Computed values

compound & space group & system & theory & remark & result & lab value \\
\hline
Pb2SSe & Pmmn, No. 59 & pressure: 1.5 GPa & rVV10 & - & crystallographic density Dx 7.750 g/cm^3; nearest-neighbor distance averaged over all atoms 2.996 Å; ⟨dNN⟩ (Pb site, 3-fold coordination) 3.022 Å & - \\
LaNi2Ge2 & I4/mmm & - & PBEsol & - & crystallographic density Dx 7.901 g/cm^3; nearest-neighbor distance averaged over all atoms 2.532 Å; length of lattice vector a 4.155 Å; length of lattice vector c 9.776 Å; ⟨dNN⟩ (Ni site, 4-fold coordination) 2.363 Å & a = 4.187, c = 9.918 Å (CeAl2Ga2 type) \\
SnSe & P63mc, No. 186 & - & rev-vdW-DF2 & - & crystallographic density Dx 4.799 g/cm^3; nearest-neighbor distance averaged over all atoms 2.873 Å; length of lattice vector a 5.067 Å; length of lattice vector c 6.154 Å; minimum distance from Sn to any other atom 2.873 Å & SnSe (orthorhombic, Pnma): density = 6.179 g/cm³ (300 K) \\
cubic Lu2Ge2O7 & - & - & PBEsol & - & crystallographic density Dx 8.526 g/cm^3; nearest-neighbor distance averaged over all atoms 1.964 Å; length of lattice vector a 9.817 Å; ⟨dNN⟩ (Ge site, 6-fold coordination) 1.903 Å & - \\
NiFe & P4/nmm, No. 129 & Cmma starting structure & PBE & - & crystallographic density Dx 8.423 g/cm^3; nearest-neighbor distance averaged over all atoms 2.488 Å; length of lattice vector a 2.488 Å; length of lattice vector c 7.295 Å; minimum distance from Ni to any other atom 2.488 Å & NiFe (tetrataenite, P4/mmm): density = 8.275 g/cm³ (calculated from cell) \\
BaCaYPO6 & F-43m, No. 216 & - & PBE & - & crystallographic density Dx 5.198 g/cm^3; nearest-neighbor distance averaged over all atoms 2.011 Å; length of lattice vector a 7.950 Å; ⟨dNN⟩ (P site, 6-fold coordination) 1.749 Å & - \\
ErNi4In & F-43m & - & PBEsol & - & crystallographic density Dx 10.35 g/cm^3; nearest-neighbor distance averaged over all atoms 2.578 Å; length of lattice vector a 6.921 Å; ⟨dNN⟩ (In site, 16-fold coordination) 2.900 Å & a = 6.996 Å (MgCu4Sn type) \\
SnSiO4 & P-421m, No. 113 & - & PBEsol & - & crystallographic density Dx 5.888 g/cm^3; nearest-neighbor distance averaged over all atoms 1.835 Å; length of lattice vector a 4.474 Å; length of lattice vector c 5.940 Å; ⟨dNN⟩ (Sn site, 6-fold coordination) 2.043 Å & - \\
PbFe2O4 & Ama2, No. 40 & - & PBE & not the ground state & crystallographic density Dx 5.538 g/cm^3; nearest-neighbor distance averaged over all atoms 1.958 Å; length of lattice vector a 8.779 Å; b lattice parameter 9.608 Å; length of lattice vector c 5.445 Å; ⟨dNN⟩ (Fe site, 4-fold coordination) 1.905 Å & - \\
MgCdAs2O7 & C2, No. 5 & - & PBEsol & - & crystallographic density Dx 4.676 g/cm^3; nearest-neighbor distance averaged over all atoms 1.785 Å; length of lattice vector a 10.59 Å; b lattice parameter 8.877 Å; length of lattice vector c 6.708 Å; β angle of the conventional unit cell 116.1 degrees & - \\
SrCaTa2O6 & Amm2, No. 38 & - & PBEsol & - & crystallographic density Dx 8.119 g/cm^3; nearest-neighbor distance averaged over all atoms 2.112 Å; length of lattice vector a 7.441 Å; b lattice parameter 3.070 Å; length of lattice vector c 10.49 Å; ⟨dNN⟩ (Ta site, 6-fold coordination) 2.052 Å & - \\
HfNbV2O8 & P2 & - & PBEsol & - & crystallographic density Dx 5.744 g/cm^3; nearest-neighbor distance averaged over all atoms 1.949 Å; length of lattice vector a 5.458 Å; b lattice parameter 5.455 Å; length of lattice vector c 5.569 Å; β angle of the conventional unit cell 119.1 degrees & - \\